TM run on GaAl₂In₃P₃Sb₃ in Pmm2 finished: alloy formation enthalpy from the Pmm2 parent compounds GaAl₅P₃Sb₃ and GaIn₅P₃Sb₃ = 1.789 meV per atom